compound, system, method, remark, IR band intensity per simulation cell (sum over both field directions parallel to the surface) [km/mol]
α-cristobalite SiO2(101) with 4.9 single silanols per nm², "band of the bend of CH bonded to two C and Ir (mixed with the C-C stretch of CH2 bonded to two C; the 5th highest in wavenumber of 8 such; 2 modes per cell) at the reacting site after the step O-H* + Ir(EtCp)(cod) → O-Ir(cod)* + EtCpH (cod = 1,5-cyclooctadiene), 1.6 nm² cell", DFT (PBEsol), "not checked against measurements; another conformer than in r2SCAN+rVV10; the product may have lower forms; rough, from few k-points", 14